| Compound | Space group | System | Functional | Remark | Photon energy at which absorption reaches 1 per μm [eV] |
|---|---|---|---|---|---|
| Sr2AuSb | Fm-3m | - | an independent-particle absorption spectrum (r²SCAN+rVV10, shifted to G0W0's gap) | by direct transitions alone, 0.13 eV above the indirect gap | 1.18 |
| Ba₂Bi₂O₂Te₃ | C2/m | gap: HSE06, wavelength: 1550, thickness: 500 | r²SCAN with independent particles and HSE06's gap, where absorption reaches 1 per μm | by direct transitions alone, 0.18 eV above the indirect gap | 1.86 |
| Li₂Mg₃Si₂ | P4₂mc | gap: own, wavelength: 589, thickness: 500 | r²SCAN with independent particles and r²SCANh's gap, where absorption reaches 1 per μm | by direct transitions alone, 0.85 eV above the indirect gap | 1.38 |
| Bi₂W₃O₁₂ | P2₁/c | gap: HSE06, wavelength: 589, thickness: 500 | r²SCAN with independent particles and HSE06's gap, where absorption reaches 1 per μm | by direct transitions alone, 0.06 eV above the indirect gap | 4.51 |
| Zn2NiTa2O8 | C2/c | - | r²SCAN with independent particles and HSE06's gap, where absorption reaches 1 per μm | by direct transitions alone, 0.45 eV above the indirect gap | 5.21 |
| antimony telluroiodide (SbTeI) | C2/m | - | r²SCAN with independent particles and HSE06's gap, where absorption reaches 1 per μm | by direct transitions alone, 0.42 eV above the indirect gap | 1.61 |
| MgGa₂SnN₄ | I4̄2m | gap: HSE06, wavelength: 532, thickness: 500 | r²SCAN with independent particles and HSE06's gap, where absorption reaches 1 per μm | - | 2.46 |
| Ba₃BP₃O₁₂ | Ibca | gap: HSE06, wavelength: 589, thickness: 500 | r²SCAN with independent particles and HSE06's gap, where absorption reaches 1 per μm | 0.71 eV above the gap | 7.58 |
| Ag₂BeSiTe₄ | I4̄ | gap: HSE06, wavelength: 589, thickness: 500 | r²SCAN with independent particles and HSE06's gap, where absorption reaches 1 per μm | by direct transitions alone, 0.39 eV above the indirect gap | 2.16 |
| ScSbTe3 | Pnma | - | r²SCAN with independent particles and HSE06's gap, where absorption reaches 1 per μm | by direct transitions alone, 0.18 eV above the indirect gap | 1.24 |
| Mn3MoO6 | R-3 | - | r²SCAN+U with independent particles and r²SCAN+U's gap, where absorption reaches 1 per μm | by direct transitions alone, 0.21 eV above the indirect gap | 1.05 |
| InSbS₄ | P2/m | - | r²SCAN+rVV10 with independent particles and HSE06's gap, where absorption reaches 1 per μm | by direct transitions alone, 0.48 eV above the indirect gap | 1.60 |
| Mg2HgCdS4 | I-42m | - | r²SCAN+rVV10 with independent particles and HSE06's gap, where absorption reaches 1 per μm | - | 2.65 |
| Cu₂ZnGeSe₂S₂ | Pmn2₁ | - | r²SCAN with independent particles and HSE06's gap, where absorption reaches 1 per μm | - | 1.63 |
| melilite-type Sr₂MgGe₂O₇ | - | - | r²SCAN with independent particles and HSE06's gap, where absorption reaches 1 per μm | by direct transitions alone, 0.11 eV above the indirect gap | 5.61 |
| Mg3ZnS4 | P-43m | - | r²SCAN with independent particles and HSE06's gap, where absorption reaches 1 per μm | - | 4.12 |
| Cd₃ZnSe₄ | P4̄3m | gap: HSE06, wavelength: 193, thickness: 500 | r²SCAN+rVV10 with independent particles and HSE06's gap, where absorption reaches 1 per μm | - | 1.72 |
| InAlSeS₂ | Cmc2₁ | - | r²SCAN+rVV10 with independent particles and HSE06's gap, where absorption reaches 1 per μm | by direct transitions alone, 0.24 eV above the indirect gap | 2.78 |
| Tl₂CdGeTe₄ | I4̄2m | - | r²SCAN with independent particles and HSE06's gap, where absorption reaches 1 per μm | 0.44 eV above the gap | 1.41 |
| Ba2In2O5 | Ima2 | gap: own, wavelength: 589, thickness: 500 | r²SCAN with independent particles and r²SCANh's gap, where absorption reaches 1 per μm | 0.82 eV above the gap | 2.95 |
| tetragonal LaOF | P4/nmm | - | r²SCAN with independent particles and HSE06's gap, where absorption reaches 1 per μm | by direct transitions alone, 0.27 eV above the indirect gap | 6.64 |
| Mn3O4 | I41/amd | gap: HSE06, wavelength: 193, thickness: 500 | r²SCAN+U with independent particles and HSE06's gap, where absorption reaches 1 per μm | by direct transitions alone, 0.04 eV above the indirect gap | 2.80 |
| copper(I) dicyanamide (CuC₂N₃) | Cmcm | - | r²SCAN with independent particles and HSE06's gap, where absorption reaches 1 per μm | by direct transitions alone, 0.29 eV above the indirect gap | 3.80 |
| ScGaN₂ | Pmc2₁ | gap: HSE06, wavelength: 589, thickness: 500 | r²SCAN with independent particles and HSE06's gap, where absorption reaches 1 per μm | by direct transitions alone, 0.19 eV above the indirect gap | 3.84 |